Calculated properties

Formula & Symmetry & Theory & Result \\
\hline
Ni(OH)2 & P-3m1 & r²SCAN+U+rVV10 & exfoliation energy 41.1 meV/Å^2; exfoliation energy E_exf 70 meV atom⁻¹; IE (monolayer) 3.43 eV; monolayer electron affinity χ 0.97 eV; net magnetisation M of the isolated layer 2 μB per formula unit \\
monoclinic KB5O7(OH)2·H2O & P2_1/c & r²SCAN+rVV10 & exfoliation energy 37.8 meV/Å^2; exfoliation energy E_exf 39 meV atom⁻¹; IE (monolayer) 7.30 eV; monolayer electron affinity χ 0.85 eV \\
rhombohedral ZrNBr & R-3m & r²SCAN+rVV10 & exfoliation energy 16.5 meV/Å^2; exfoliation energy E_exf 31 meV atom⁻¹; IE (monolayer) 6.59 eV; monolayer electron affinity χ 4.65 eV \\
trigonal Ca5O4(OH)2 & P-3m1 & r²SCAN+rVV10 & exfoliation energy 24.9 meV/Å^2; exfoliation energy E_exf 19 meV atom⁻¹; interlayer binding energy for an energetically more favourable stacking 36.1 meV/Å^2; IE (monolayer) 4.31 eV; monolayer electron affinity χ 0.59 eV \\
orthorhombic LiTl2CuS2 & Ibam & r²SCAN+rVV10 & exfoliation energy 26.0 meV/Å^2; exfoliation energy E_exf 65 meV atom⁻¹; IE (monolayer) 3.78 eV \\
orthorhombic LiTl2CuSe2 & Ibam & r²SCAN+rVV10 & exfoliation energy 25.8 meV/Å^2; exfoliation energy E_exf 72 meV atom⁻¹; IE (monolayer) 3.69 eV \\
monoclinic Cu2Ga2Se7Cl8 & C2/c & r²SCAN+rVV10 & exfoliation energy 16.4 meV/Å^2; exfoliation energy E_exf 55 meV atom⁻¹; IE (monolayer) 5.83 eV; monolayer electron affinity χ 4.00 eV; monolayer thickness excluding van der Waals radii 10.11 Å \\
monoclinic Ca2CdI6 & C2/m & r²SCAN+rVV10 & exfoliation energy 10.9 meV/Å^2; exfoliation energy E_exf 61 meV atom⁻¹; IE (monolayer) 6.90 eV \\
monoclinic IrF3 & C2/m & r²SCAN+rVV10 & exfoliation energy 17.2 meV/Å^2; exfoliation energy E_exf 54 meV atom⁻¹; interlayer binding energy for an energetically more favourable stacking 19.2 meV/Å^2 \\
triclinic IrICl2 & P-1 & r²SCAN+rVV10 & exfoliation energy 13.8 meV/Å^2; exfoliation energy E_exf 59 meV atom⁻¹; interlayer binding energy for an energetically more favourable stacking 14.6 meV/Å^2 \\
C17H17NO4Zn & C2 & r²SCAN+rVV10 & exfoliation energy 10.0 meV/Å^2; exfoliation energy E_exf 6 meV atom⁻¹; IE (monolayer) 5.18 eV; monolayer electron affinity χ 1.11 eV; monolayer thickness excluding van der Waals radii 16.77 Å \\
orthorhombic GeNb3Te6 & Pnma & r²SCAN+rVV10 & exfoliation energy 22.7 meV/Å^2; exfoliation energy E_exf 86 meV atom⁻¹; single-layer work function Φ 4.99 eV; net magnetisation M of the isolated layer 0.47 μB per formula unit; monolayer thickness excluding van der Waals radii 3.76 Å \\
rhombohedral ScH2Br & R-3m & r²SCAN+rVV10 & exfoliation energy 16.8 meV/Å^2; exfoliation energy E_exf 22 meV atom⁻¹; interlayer binding energy for an energetically more favourable stacking 17.1 meV/Å^2; IE (monolayer) 4.35 eV \\
monoclinic Ti2SbSe6 & C2/m & r²SCAN+rVV10 & exfoliation energy 18.1 meV/Å^2; exfoliation energy E_exf 71 meV atom⁻¹; interlayer binding energy for an energetically more favourable stacking 19.9 meV/Å^2; N(E_F) of the monolayer 0.21 per eV per atom; single-layer work function Φ 5.64 eV \\
Mo2SBr2 & Cmcm & r²SCAN+rVV10 & exfoliation energy 15.3 meV/Å^2; exfoliation energy E_exf 41 meV atom⁻¹; IE (monolayer) 5.06 eV; monolayer electron affinity χ 3.84 eV; monolayer thickness excluding van der Waals radii 6.30 Å \\
trigonal Cu3Mg(OH)6Cl2 & P-3m1 & r²SCAN+rVV10 & exfoliation energy 45.1 meV/Å^2; exfoliation energy E_exf 83 meV atom⁻¹; IE (monolayer) 5.52 eV; monolayer electron affinity χ 4.54 eV \\
hexagonal Ni2SnTe2 & P6_3/mmc & r²SCAN+rVV10 & exfoliation energy 33.4 meV/Å^2; exfoliation energy E_exf 86 meV atom⁻¹; N(E_F) of the monolayer 0.47 per eV per atom; single-layer work function Φ 5.13 eV; monolayer thickness excluding van der Waals radii 5.30 Å \\
monoclinic Ba3Rh & C2/m & r²SCAN+rVV10 & exfoliation energy 32.5 meV/Å^2; exfoliation energy E_exf 212 meV atom⁻¹; N(E_F) of the monolayer 0.72 per eV per atom; single-layer work function Φ 2.43 eV; monolayer thickness excluding van der Waals radii 3.32 Å \\
trigonal IrSeBr & P3m1 & r²SCAN+rVV10 & exfoliation energy 18.5 meV/Å^2; exfoliation energy E_exf 70 meV atom⁻¹; electrostatic potential step across the monolayer 0.25 eV \\
monoclinic YFeF6 & C2/m & r²SCAN+U+rVV10 & exfoliation energy 23.6 meV/Å^2; exfoliation energy E_exf 78 meV atom⁻¹; IE (monolayer) 9.38 eV; monolayer electron affinity χ 5.40 eV \\
rhombohedral Ge3As2Te6 & R-3m & r²SCAN+rVV10 & exfoliation energy 20.7 meV/Å^2; exfoliation energy E_exf 28 meV atom⁻¹; IE (monolayer) 4.56 eV \\
orthorhombic BaSn2O3 & Pca2_1 & r²SCAN+rVV10 & exfoliation energy 23.7 meV/Å^2; exfoliation energy E_exf 54 meV atom⁻¹; exfoliation energy without layer relaxation 31.3 meV/Å^2; IE (monolayer) 5.37 eV \\
tetragonal LiBa2N & P4_2/nmc & r²SCAN+rVV10 & exfoliation energy 55.2 meV/Å^2; exfoliation energy E_exf 223 meV atom⁻¹; interlayer binding energy for an energetically more favourable stacking 56.9 meV/Å^2; N(E_F) of the monolayer 0.51 per eV per atom \\
tetragonal SrNbP & P4/nmm & r²SCAN+rVV10 & exfoliation energy 57.5 meV/Å^2; exfoliation energy E_exf 147 meV atom⁻¹; N(E_F) of the monolayer 0.35 per eV per atom; single-layer work function Φ 3.25 eV; net magnetisation M of the isolated layer 0.49 μB per formula unit \\
rhombohedral NbHTeS & R3m & r²SCAN+rVV10 & exfoliation energy 26.8 meV/Å^2; exfoliation energy E_exf 69 meV atom⁻¹; electrostatic potential step across the monolayer 1.31 eV; monolayer thickness excluding van der Waals radii 3.56 Å \\
SrCaBiI & R-3m & r²SCAN+rVV10 & exfoliation energy 11.2 meV/Å^2; exfoliation energy E_exf 32 meV atom⁻¹; IE (monolayer) 5.50 eV \\
monoclinic Sb2S3 & P2_1/c & r²SCAN+rVV10 & exfoliation energy 20.7 meV/Å^2; exfoliation energy E_exf 110 meV atom⁻¹; IE (monolayer) 5.74 eV \\
NiTiTe2 & Pmna & r²SCAN+rVV10 & exfoliation energy 22.6 meV/Å^2; exfoliation energy E_exf 70 meV atom⁻¹; N(E_F) of the monolayer 0.19 per eV per atom; valence–conduction band overlap in the monolayer 0.36 eV; single-layer work function Φ 4.72 eV \\
rhombohedral V2CTe2 & R-3m & r²SCAN+rVV10 & exfoliation energy 23.0 meV/Å^2; exfoliation energy E_exf 42 meV atom⁻¹; interlayer binding energy for an energetically more favourable stacking 26.5 meV/Å^2; N(E_F) of the monolayer 0.40 per eV per atom; single-layer work function Φ 4.46 eV \\
monoclinic Mn2Sb3O6Cl & P2/c & r²SCAN+U+rVV10 & exfoliation energy 18.9 meV/Å^2; exfoliation energy E_exf 32 meV atom⁻¹; IE (monolayer) 4.72 eV; monolayer electron affinity χ 2.01 eV \\
orthorhombic CuC5O2N2H3Br & Pmc2_1 & r²SCAN+rVV10 & exfoliation energy 23.8 meV/Å^2; exfoliation energy E_exf 45 meV atom⁻¹; N(E_F) of the monolayer 0.13 per eV per atom; single-layer work function Φ 4.38 eV \\
monoclinic Ca6PN & C2/m & r²SCAN+rVV10 & exfoliation energy 68.2 meV/Å^2; exfoliation energy E_exf 357 meV atom⁻¹; N(E_F) of the monolayer 0.48 per eV per atom; single-layer work function Φ 3.08 eV; net magnetisation M of the isolated layer 1.4 μB per formula unit \\